First-principles data

According to HISS, α-Al₃Y has a density of states within about 0.2 eV of the Fermi level of 0.271 states/eV per atom.

According to DFT-LDA, Hf3S3Se2Te (space group P3m1) (+0.75% biaxial strain in the (0001) plane) has a density of states within about 0.2 eV of the Fermi level of 0.187 states/eV per atom, an energy relative to the unstrained cell of 0.812 meV/atom and a mean in-plane stress, positive in tension of 1.008 GPa.

At the HSE06 hybrid DFT level, ordered Hf₀.₂₅Zr₀.₇₅P (space group Pm3̄m, no. 221) shows a density of states within about 0.2 eV of the Fermi level of 0.399 states/eV per atom.

At the r2SCAN meta-GGA level, Ti2N2Se (space group P-3m1) (on the lattice of Zr2N2Se) shows a density of states within about 0.2 eV of the Fermi level of 0.232 states/eV per atom.